Simulation summary

VMo8 (I4/mmm), (110) facet, 13.2 Å thick layer by r2SCAN -> DOS within ~0.2 eV of E_F 0.674 states/eV per atom
CoAu2Zn5 (I4/mmm) by r2SCAN+rVV10 -> DOS within ~0.2 eV of E_F 0.352 states/eV per atom
Tl2HgGeTe4 (I-42m), (100) facet, 12.5 Å thick layer by HISS+SOC -> electron affinity χ 4.59 eV
Hf6ZrTi2 (P6/mmm) by HSEsol -> calculated band-gap energy 0.00 eV
CuIn2AsTe2 (F222) by r2SCAN -> arithmetic mean of the Voigt and Reuss shear moduli 23.84 GPa, isotropic Young's modulus in the Voigt–Reuss–Hill (VRH) scheme 61.94 GPa, ν_H 0.299, longitudinal sound speed in the polycrystalline material 3.786 km s⁻¹, isotropic aggregate V_S 2.026 km s⁻¹, Debye temperature from elastic constants 217.5 K
Nb2Co7 (C2/m), (001) surface, 17.5 Å film by r2SCAN (remark: doubtful) -> work function 4.72 eV
Cd5Hg3Se6Te2 (P1), V_Te⁰ (next to 2 Cd and 2 Hg), 32-atom simulation cell, with respect to the elemental phases by PBEsol -> E_form 1.74 eV
IrPt3B8 (Fmm2) by PBEsol -> average volume per atom 9.7 Å³ per atom